According to PBEsol, WMoC in R3m, rhombohedral (remark: without LO-TO splitting) has a maximum zone-center phonon frequency (no LO-TO splitting) of 675 cm^-1.